DFT results

When Ru<sub>6</sub>WNbSi<sub>4</sub> (#139) (under 4 GPa) is calculated with PET-OMat-S (machine-learned potential), the wavenumber of the lowest-lying optical phonon at the Brillouin zone centre (negative if imaginary) is 66.86 cm-1. When BiCu<sub>4</sub> (#87) is calculated with DFT-r2SCAN, the wavenumber of the lowest-lying optical phonon at the Brillouin zone centre (negative if imaginary) is 85.07 cm-1. When V<sub>3</sub>CN<sub>2</sub> (#71) is calculated with PET-OMat-S (machine-learned potential), the wavenumber of the lowest-lying optical phonon at the Brillouin zone centre (negative if imaginary) is 129.4 cm-1. We ran MACE-MPA-0 (machine-learned potential) on ZnSrBaB<sub>2</sub>O<sub>6</sub> (#8) and found that its wavenumber of the lowest-lying optical phonon at the Brillouin zone centre (negative if imaginary) is 78.08 cm-1. We ran DFT-PBEsol on MgTi<sub>3</sub>N<sub>2</sub> (#194) and found that its wavenumber of the lowest-lying optical phonon at the Brillouin zone centre (negative if imaginary) is 52.20 cm-1, its ab-plane electron-phonon resistivity at room temperature is 39.90 μΩ cm, its c-axis resistivity due to electron-phonon scattering at room temperature is 34.71 μΩ cm, its electron-phonon coupling constant λ is 0.174 and its conduction-electron mean free path at room temperature is 8.246 nm. When Ga<sub>3</sub>B<sub>4</sub>P<sub>7</sub> (#119) (-2% (100) biaxial strain) is calculated with DFT-PBEsol, the wavenumber of the lowest-lying optical phonon at the Brillouin zone centre (negative if imaginary) is 79.99 cm-1. When ZnSrAsI (#166) is calculated with PET-OMat-S+D3(BJ) (machine-learned potential), the wavenumber of the lowest-lying optical phonon at the Brillouin zone centre (negative if imaginary) is 28.03 cm-1. We ran r2SCAN+D3(BJ) on Bi<sub>2</sub>OS<sub>2</sub> (#129) ([001], [100] shear strain component = +4.5%) and found that its wavenumber of the lowest-lying optical phonon at the Brillouin zone centre (negative if imaginary) is 24.06 cm-1.